crystal; system; theory; remark; reverse reaction barrier with respect to separately adsorbed products [eV]
reaction Mo(C6H6)2* → Mo(cyclo[CCHCHCHCHCH])(C6H6)* + H* on Mo(110) precovered with 11.4 O per nm²; 1.75 nm² cell; optB88-vdW//rev-vdW-DF2; "the same calculation in rev-vdW-DF2 missed its lab check on clean surfaces' barriers; the layer rearranges into a higher form than its reference, and a lower one may exist; the layer has a lower arrangement that the search missed; the barrier may be too high, as the path starts above the reactants' lowest state"; 2.56